Computed values

r²SCAN predicts that Sc₃SeS₂ (P3̄m1, #164) has a mean atomic volume of 19 Å³/atom.

r²SCAN gives the (211) surface of B2 WMo (Pm3̄m, #221) a surface energy per unit area of 3.4 J/m2.

Boltzmann equation in the hybrid HSE06 gives Sr₂BiScO₆ (P2₁/c, #14) an off-diagonal fraction κOD/κL at 300 K from phonon Boltzmann transport at the HSE06 level of 11.46 %, an anisotropy factor κ_lat(max)/κ_lat(min) at T = 300 K from the BTE with the HSE06 hybrid functional of 1.09, a κL along the lowest-κ direction at 300 K (HSE06, BTE) of 3.59 W/m·K, an average phonon linewidth-to-frequency ratio at 300 K from the Boltzmann transport equation with HSE06 of 2.84 % and an average lattice thermal conductivity at 300 K (HSE06) of 3.8 W/m·K.

r²SCAN predicts that the (103) surface of BaGa₂Al₂ (I4/mmm, #139) has an E_vac − EF of 3.6 eV.

r²SCAN gives the (112) surface of Zn₂SnSiSb₄ (I4̄, #82) a surface energy per unit area of 0.6 J/m2.

HSE06 gives CdZnSi2P4 (I-4) a net magnetization of 0.0 μB/atom.

r²SCAN gives HgTaO3 (P41212) (temperature: 300) a phonon thermal conductivity along the c axis at 300 K from r2SCAN Boltzmann transport calculations of 2.15 W/m·K.

HSE06 gives delafossite CuGaO₂ (R3̄m, #166) (temperature: 300) a lattice thermal conductivity along the c axis at 300 K (BTE, HSE06) of 44.77 W/m·K and a HSE06 gain in phonon thermal conductivity at 300 K on removing isotope scattering of 1.8 %.

the Boltzmann equation for a metal (on r2SCAN's electron-phonon coupling, with PBEsol's spin-orbit correction) gives La₃Th₂As₅ (I4/mmm, #139) (spin-orbit: if heavy) a phonon-limited electrical resistivity at 300 K (r2SCAN, including any spin-orbit correction) of 23.01 μΩ·cm, an electrical resistivity due to phonon scattering at 300 K in the direction of highest conductivity (r²SCAN plus any spin-orbit coupling correction) of 21.70 μΩ·cm, a r2SCAN electrical resistivity anisotropy ratio (max/min, including any SOC correction) of 1.21, a conduction-electron mean free path at 300 K calculated with r2SCAN plus any correction for spin-orbit interaction of 10.7 nm, an electron momentum relaxation time at 300 K (Drude model) of 15.7 fs and a line resistivity at 8 nm linewidth and 300 K (square cross-section, r2SCAN with any spin-orbit coupling correction) of 46.2 μΩ·cm.

r2SCANh predicts that Ge3Si (P-4m2) has a calculated bandgap of 1.0 eV.

at 0 K, r2SCAN+rVV10 gives SrCa₃Sb₄S₈F₄ (P1, #1) a largest component of the clamped Pockels tensor of 30.74 pm/V, a max. n³r^S of 825.3 pm/V and a maximum clamped electro-optic figure of merit n³r/ε (ε along the field) of 42.30 pm/V.

r²SCAN gives the (100) surface of Y₄C₃ (I4̄3d, #220) an E_vac − EF of 2.6 eV.